Relaxed structures from a DFT study of the reaction Ge-H* + Zr(NMe2)4 → Ge-Zr(NMe2)3* + HNMe2 (ligand exchange on a hydrogen-ended surface) on Ge(100)-(2×1), with one H on each dimer atom

They can include metastable forms and reference structures, such as a clean host or a free molecule. Learned potentials proposed many of the starting structures, and made any amorphous part.

A slab (C6Ge56H41N3Zr), relaxed in r2SCAN+rVV10 with the first 32 atoms held:
107
Lattice="11.3135 0 0 0 11.3135 0 0 0 30" pbc="T T F"
H 3.677 0.848 6.007
H 9.331 0.846 6
H 4.808 1.98 6.007
H 10.467 1.982 6
H 0.846 3.674 6
H 6.505 3.677 6.007
H 1.982 4.811 6
H 7.637 4.808 6.007
H 3.674 6.503 6
H 9.334 6.505 6.007
H 4.811 7.639 6
H 10.465 7.637 6.007
H 0.848 9.334 6.007
H 6.503 9.331 6
H 1.98 10.465 6.007
H 7.639 10.467 6
Ge 2.828 0 6.937
Ge 8.485 0 6.937
Ge 0 2.828 6.937
Ge 5.657 2.828 6.937
Ge 2.828 5.657 6.937
Ge 8.485 5.657 6.937
Ge 0 8.485 6.937
Ge 5.657 8.485 6.937
Ge 1.414 1.414 8.352
Ge 7.071 1.414 8.352
Ge 4.243 4.243 8.352
Ge 9.899 4.243 8.352
Ge 1.414 7.071 8.352
Ge 7.071 7.071 8.352
Ge 4.243 9.899 8.352
Ge 9.899 9.899 8.352
Ge 11.29 0.021 9.757
Ge 8.506 2.807 9.762
Ge 2.808 2.851 9.756
Ge 0.02 5.637 9.755
Ge 5.633 5.678 9.757
Ge 2.852 8.462 9.761
Ge 8.463 8.51 9.758
Ge 5.683 11.288 9.756
Ge 4.247 1.413 11.076
Ge 7.07 4.248 11.087
Ge 9.901 7.075 11.082
Ge 1.407 9.896 11.084
Ge 1.414 4.245 11.246
Ge 9.896 1.406 11.257
Ge 4.249 7.071 11.258
Ge 7.073 9.901 11.258
Ge 2.826 0.001 12.43
Ge 5.661 2.823 12.443
Ge 8.477 5.677 12.443
Ge 11.308 8.484 12.455
Ge 11.311 2.833 12.7
Ge 2.823 5.658 12.709
Ge 5.674 8.476 12.72
Ge 8.497 11.296 12.73
Ge 1.493 1.333 13.985
Ge 6.997 1.492 14.007
Ge 4.324 4.16 13.99
Ge 9.817 4.341 13.975
Ge 7.205 7.03 14.037
Ge 1.32 7.144 14.008
Ge 9.948 9.758 14.036
Ge 4.157 9.975 13.978
Ge 5.111 0.525 15.235
Ge 3.354 2.298 15.248
Ge 7.957 3.382 15.236
Ge 6.191 5.141 15.226
Ge 2.296 9.018 15.245
Ge 0.524 10.777 15.228
Ge 10.739 6.211 15.252
Ge 8.96 8.005 15.487
H 11.197 5.69 16.632
H 5.461 0.117 16.679
H 2.983 2.665 16.699
H 8.345 3.057 16.693
H 5.805 5.457 16.684
H 2.686 8.663 16.697
H 0.204 11.184 16.681
H 7.788 0.731 17.084
H 9.282 11.116 17.176
C 8.463 0.221 17.782
Zr 8.678 8.706 18.211
H 0.854 7.568 18.313
H 6.032 8.21 18.257
H 8.903 0.979 18.446
H 5.792 6.486 18.519
N 7.779 10.489 18.522
H 10.62 6.773 18.567
H 5.957 0.21 18.779
H 1.022 10.027 18.767
C 11.266 7.579 18.939
N 10.585 8.858 18.872
C 6.241 7.386 18.955
N 7.672 7.223 19.16
C 0.095 9.945 19.35
H 10.875 10.893 19.272
C 6.718 10.991 19.363
H 7.637 5.155 19.556
H 5.718 7.61 19.895
H 6.231 10.172 19.893
C 7.982 6.096 20.006
H 0.242 7.326 19.968
H 7.111 0.381 20.111
H 9.058 6.021 20.168
H 0.376 9.795 20.402
H 7.497 6.189 20.987
